compound; symmetry; theory; remark; result
La2NiPtO6; C2/m; r²SCAN+U; elastically unstable; elastic stiffness constant C46 -40.1 GPa
La4SbAs2; Cmcm; r²SCAN+rVV10; -; "elastic stiffness constant C44 21.9 GPa; elastic stiffness constant C55 28.4 GPa; elastic stiffness constant C66 44.7 GPa"
type-II clathrate elemental silicon; Fd-3m; r²SCAN; -; "elastic stiffness constant C11 150 GPa; elastic stiffness constant C12 48.9 GPa; elastic stiffness constant C44 49.6 GPa"
Rh4Sn3P; Pm; r²SCAN; -; "elastic stiffness constant C44 60.3 GPa; elastic stiffness constant C55 72.1 GPa; elastic stiffness constant C66 74.5 GPa; elastic stiffness constant C15 -9.6 GPa; elastic stiffness constant C25 3.3 GPa; elastic stiffness constant C35 5.2 GPa"
BaRhIn3Sn; Pmma; r²SCAN; -; "elastic stiffness constant C11 84.8 GPa; elastic stiffness constant C12 36.9 GPa; elastic stiffness constant C13 21.1 GPa; elastic stiffness constant C22 95.2 GPa; elastic stiffness constant C23 43.9 GPa; elastic stiffness constant C33 62.1 GPa"
CuPt2RhO6; Cmmm; r²SCAN; -; "elastic stiffness constant C44 4.5 GPa; elastic stiffness constant C55 60.6 GPa; elastic stiffness constant C66 119 GPa"
manganese tris(metaphosphate); Cc; r²SCAN+U; -; elastic stiffness constant C46 9.6 GPa
La5CuGa4; P4/mmm; r²SCAN; -; "elastic stiffness constant C11 74.0 GPa; elastic stiffness constant C12 33.0 GPa; elastic stiffness constant C13 55.3 GPa; elastic stiffness constant C33 62.1 GPa; elastic stiffness constant C44 31.6 GPa; elastic stiffness constant C66 41.2 GPa"